DFT results

According to HISS, orthorhombic BeSiP2 in No. 29 has a theoretical HISS band gap of 2.32 eV and a theoretical excess of the smallest direct bandgap over the fundamental bandgap at the HISS level of 0.12 eV.

According to r²SCAN, the (41-50) surface of PdTe in R3m has a surface formation energy of 0.5 J m-2.